Calculated properties

GaSe (Fm-3m)
functional: DFT (LDA)
E_f: -0.41 eV/atom
measured: GaSe (phase not stated): formation enthalpy = -38 kcal/mol, or -0.824 eV/atom (298 K)

Co₆TiSi₄ (P6̄m2)
functional: PET-OMat-S (machine-learned potential)
E_f: -0.57 eV/atom